Calculated properties

formula & symmetry & case & method & remark & result \\
\hline
LiCdBi & No. 216 & - & DFT-r2SCAN & - & ΔE_f -0.34 eV/atom \\
Li2Sc2STe3 & No. 5 & - & DFT-HSE06 & - & calculated band-gap energy 2.47 eV \\
SrCu2Ga & No. 12 & - & vdW-DF2 & - & average DOS within approximately ±0.2 eV of the Fermi level 0.538 states/eV per atom; average v_F 6.042 10⁵ m/s \\
Sc2Si3 & No. 43 & - & DFT-r2SCAN & - & V/N 16.5 A^3/atom \\
Lu2NiZn & Amm2 & - & DFT-HSE06 & - & lowest Γ-point phonon frequency excluding acoustic modes (imaginary reported as negative) 71.57 cm-1 \\
ScGeSb & P4/nmm & - & vdW-DF-cx & - & V/N 21.0 A^3/atom \\
Mn2Ga2S5 & No. 164 & - & v2-sregTM & not the ground state & magnetization M 1.10 Bohr magnetons per atom \\
W4ZnGeC2 & P-6m2 & - & PET-OMAD-S (machine-learned potential) & - & Hill shear modulus 89.30 GPa; Young's modulus (Voigt–Reuss–Hill average) 234.3 GPa; elastic constant C11 308.1 GPa; elastic constant C12 135.8 GPa; elastic constant C13 172.6 GPa; elastic constant C33 289.0 GPa \\
K4H2ClBr & No. 10 & under biaxial strain of +3% in the (001) plane, other dimensions fixed & PBEsol+D3 & - & lowest Γ-point phonon frequency excluding acoustic modes (imaginary reported as negative) 49.61 cm-1 \\
Mg3Ta2NbN6 & No. 12 & - & r2SCAN+SOC & - & average DOS within approximately ±0.4 eV of the Fermi level 0.307 states/eV per atom; energy relative to the composition-weighted average of MgTaN2 and MgNbN2 in their R-3m forms -5.711 meV/atom \\
B1 sodium bromide & - & strained +3.38% in shear between [110] and [001] & DFT (LDA) & - & strain energy 0.955 meV/atom; shear stress τ 0.369 GPa \\
Nb2RuCu & No. 225 & - & DFT-PBEsol & - & V/N 15.2 A^3/atom \\
Ti4TaPd3 & No. 123 & - & PET-MAD-S 1.6 (machine-learned potential) & - & ΔE_f -0.40 eV/atom \\
Sr4PoS3 & No. 221 & - & PET-MAD-S 1.6 (machine-learned potential) & - & ΔE_f -2.21 eV/atom \\
AgInTe2 & I-42m & +1% biaxial strain in the (110) plane & DFT-PBEsol & - & lowest Γ-point phonon frequency excluding acoustic modes (imaginary reported as negative) 29.21 cm-1 \\
BaCuAuF6 & No. 5 & - & PBEsol+SOC & - & magnetization M 0.00 Bohr magnetons per atom \\